Calculated properties

formula & space group & case & method & remark & formation energy [eV] \\
\hline
Na4TiO4 & P-1 & neutral Na vacancy (site 2 of 4), 36-atom cell, from the pure elements & WC & doubtful: it includes the strain energy of another functional's geometry & 3.98 \\
CHf$_4$N$_4$Zr & I4mm, #107 & neutral C self-interstitial, 50-atom host supercell, chemical potentials taken from the elemental phases & PET-MAD-S 1.6 (machine-learned potential) & - & 4.01 \\
Se$_5$Sn$_5$Te & P$\bar{1}$, #2 & neutral Se-on-Sn antisite defect (site 1 of 3), 33-atom host supercell, chemical potentials taken from the elemental phases & HSE06 hybrid DFT & doubtful: it includes the strain energy of another functional's geometry & 1.23 \\
Nb6WPt & I4/mmm & neutral Nb-on-Pt antisite, 32-atom cell, from the pure elements & PET-MAD-S 1.6 (machine-learned potential) & - & 0.89 \\
Pt3NiAl4 & P4/mmm & neutral Ni vacancy, 32-atom cell, from the pure elements & r²SCAN-L & doubtful: it includes the strain energy of another functional's geometry & 0.86 \\
BaPd2Bi3 & R-3m & neutral N interstitial, 24-atom cell, from the pure elements & PET-OMAD-S (machine-learned potential) & - & 2.73 \\
AuF$_5$Mg & P$\bar{1}$, #2 & neutral Mg monovacancy, 28-atom host supercell, chemical potentials taken from the elemental phases & MACE-MPA-0 (machine-learned potential) & - & 11.25 \\
Mo$_3$Ru & Pm$\bar{3}$n, #223 & neutral Ru monovacancy, ruthenium-rich, 32 atoms/cell & TM & doubtful: it includes the strain energy of another functional's geometry & 3.27 \\
GaInSb$_2$ & Pm, #6 & neutral Sb monovacancy (site 2 of 6), 24-atom host supercell, chemical potentials taken from the elemental phases & N12 & - & 2.00 \\
As$_4$Zr$_7$ & P$\bar{1}$, #2 & neutral Zr monovacancy (site 3 of 8), zirconium-rich, 44 atoms/cell & DFT-LDA & doubtful: it includes the strain energy of another functional's geometry & 2.85 \\
Al$_{16}$Ir$_7$Ti$_6$ & Fm$\bar{3}$m, #225 & neutral Al-on-Ti antisite defect, 29-atom host supercell, chemical potentials taken from the elemental phases & PET-OMat-S (machine-learned potential) & - & -0.25 \\
Al$_2$GaP$_3$ & P6$_3$mc, #186 & neutral P monovacancy (next to 4 Al), 36-atom host supercell, chemical potentials taken from the elemental phases & WC & doubtful: it includes the strain energy of another functional's geometry & 4.03 \\
CsGeBrI2 & P1 & neutral Ge vacancy, 30-atom cell, from the pure elements & r2SCAN meta-GGA & doubtful & 1.00 \\
Ca3Ag7Zn2 & C2/m & neutral Ag-on-Ca antisite (20-fold site), 36-atom cell, from the pure elements & r2SCAN meta-GGA & - & 1.36 \\
Hg$_2$S$_3$Se$_2$Zn$_3$ & R3m, #160 & neutral Zn self-interstitial, 40-atom host supercell, chemical potentials taken from the elemental phases & optPBE-vdW & - & 1.77 \\
Cl$_6$LiTiTl$_2$ & R$\bar{3}$, #148 & neutral Tl monovacancy, 40-atom host supercell, chemical potentials taken from the elemental phases & PET-OMat-S (machine-learned potential) & - & 0.63 \\
calcium fluoride & P$\bar{6}$2m, #189 & neutral H in an interstitial position, fluorine-rich, 27 atoms/cell & WC & doubtful: it includes the strain energy of another functional's geometry & 2.88 \\
Al$_3$As$_2$GaP$_2$ & Amm2, #38 & neutral P-on-Ga antisite defect, 32-atom host supercell, chemical potentials taken from the elemental phases & SOGGA & doubtful: it includes the strain energy of another functional's geometry & 2.38 \\
Te$_8$Ti$_5$ & C2/m, #12 & neutral Ti self-interstitial, tellurium-rich, 26 atoms/cell & optB88-vdW & doubtful: it includes the strain energy of another functional's geometry & 1.68 \\
AlPd$_3$ & P4/mbm, #127 & neutral Pd monovacancy (site 2 of 3), aluminum-rich, 32 atoms/cell & r2SCAN meta-GGA & doubtful & 0.70 \\
PbSnRu2O6 & R3 & neutral Ru vacancy (site 1 of 2), 30-atom cell, from the pure elements & DFT (PBEsol) & doubtful: a reported test of magnetic order or of stability may not show what is said of it & -0.57 \\
SrRh4Si3 & P4/mmm & neutral Si interstitial, 32-atom cell, from the pure elements & DFT (PBEsol) & - & -1.51 \\
At$_4$Hf & P$\bar{1}$, #2 & neutral Hf monovacancy, hafnium-rich, 30 atoms/cell & r²SCAN+D3(BJ)-ATM & doubtful: it includes the strain energy of another functional's geometry & 4.49 \\
LaPd5Al2 & I4/mmm & neutral Al vacancy, 32-atom cell, from the pure elements & HSE06 hybrid DFT & doubtful: it includes the strain energy of another functional's geometry & 2.61 \\